Relaxed structures from a DFT study of the gas-phase ligand exchange HfH3I + BH3 → HfH4 + BH2I

They can include metastable forms and fragments. Learned potentials proposed many of the starting structures.

The reactants' complex (1 B, 6 H, 1 Hf and 1 I atoms, singlet), relaxed in ωB97X-D3(BJ):
9
pbc="F F F"
Hf -0.341 -0.557 0.691
H -0.019 -0.369 -1.372
H -0.951 -2.117 -0.062
H -1.795 0.276 1.44
I 1.286 -1.217 2.694
B 0.381 0.767 -1.011
H 0.783 1.461 -1.889
H 1.242 0.516 -0.129
H -0.586 1.24 -0.361
